DFT results

compound	case	theory	remark	bulk energy difference ΔE, parent phase minus monoclinic (P21/c) phase [meV per cation]
freestanding (112)-oriented tetragonal HfO₂ (P42/nmc) thin film with a thickness of 4 cation layers	indexed on a 3.6 × 3.6 × 5.2 Å cell, bare	r2SCAN on r2SCAN+rVV10 geometries	not checked against measurements	147.5